Calculated properties

According to r²SCAN, MnRuIrGe [F-43m, cubic] has a shortest Mn–Ir bond length of 2.61 Å, a shortest Mn–Ru bond length of 2.61 Å and a shortest Ru–Ge bond length of 2.61 Å.
At the r2SCAN+rVV10 level, ScI2Br [Immm, orthorhombic] shows a shortest Sc–Br bond length of 2.64 Å and a shortest Sc–I bond length of 2.88 Å.
According to r²SCAN, CaAu11Si [C2/m, monoclinic] has a shortest Au–Si bond length of 2.46 Å, a closest Au–Au contact distance of 2.74 Å and a shortest Ca–Au bond length of 3.31 Å.
At the r2SCAN+rVV10 level, Na3CrV2Te6 [C2/m, monoclinic] shows a shortest V–Te bond length of 2.73 Å, a shortest Cr–Te bond length of 2.74 Å and a shortest Na–Te bond length of 3.14 Å.